Simulation summary

| formula | symmetry | system | functional | result |
|---|---|---|---|---|
| Ti2ZrHf2N5 | Imm2 | (100) biaxial strain, ε_∥ = +1.6%, ε_⊥ = 0 | MACE-MPA-0 (machine-learned potential) | energy relative to the unstrained structure 10.28 meV atom⁻¹; mean biaxial stress (tension positive) 8.950 GPa |
| LuMo6S8 | R-3 | -1.2% biaxial strain in the (0001) plane | DFT-LDA | energy relative to the unstrained structure 2.604 meV atom⁻¹; mean biaxial stress (tension positive) -1.981 GPa |
| MoS2 | - | atomically thin sheet, ε_biax = -0.5% in plane | non-SCC DFTB+LJ (tight binding) | energy relative to the unstrained structure 1.419 meV atom⁻¹; mean normal membrane stress (tension positive) -1.358 N/m |
| Y2La4O9 | R3 | under biaxial strain of +0.5% in the (0001) plane | DFT (PBEsol) | energy relative to the unstrained structure 0.559 meV atom⁻¹; mean biaxial stress (tension positive) 1.234 GPa |
| Ga3Te2Se | - | sheet, +1.5% biaxial strain in its plane | DFT-LDA | energy relative to the unstrained structure 3.342 meV atom⁻¹; mean normal membrane stress (tension positive) 0.920 N/m |
| NbSi2C3 | I-4m2 | -3% uniaxial strain along [001] | PET-OMat-S (machine-learned potential) | energy relative to the unstrained structure 7.467 meV atom⁻¹; uniaxial stress (tension positive) -6.585 GPa |
| Mg2CaSb2 | P-3m1 | -1.2% uniaxial deformation along [1-100] | MACE-MPA-0+D3(BJ) (machine-learned potential) | energy relative to the unstrained structure 0.799 meV atom⁻¹; uniaxial stress (tension positive) -0.775 GPa |
| Al3P2As | P3m1 | +6.75% shear deformation between [1-100] and [11-20] | PET-MAD-S 1.6 (machine-learned potential) | energy relative to the unstrained structure 14.39 meV atom⁻¹; stress in shear 3.312 GPa |
| NbVO4 | Pmma | +3% [010] uniaxial strain, lateral dimensions fixed | MACE-MPA-0 (machine-learned potential) | energy relative to the unstrained structure 9.217 meV atom⁻¹; uniaxial stress (tension positive) 5.110 GPa |
| CdCa5O6 | Cm | +1.5% [100] uniaxial strain, lateral dimensions fixed | PET-OMAD-S (machine-learned potential) | energy relative to the unstrained structure 1.876 meV atom⁻¹; uniaxial stress (tension positive) 2.487 GPa |
| Zn5Cd3S8 | P3m1 | +3% uniaxial deformation along [1-100] | r2SCAN meta-GGA | energy relative to the unstrained structure 4.082 meV atom⁻¹; uniaxial stress (tension positive) 2.104 GPa |
| Ta2NbMo2C5 | I4/mmm | -3% biaxial strain in the (001) plane | PET-OMat-S (machine-learned potential) | energy relative to the unstrained structure 49.42 meV atom⁻¹; mean biaxial stress (tension positive) -26.12 GPa |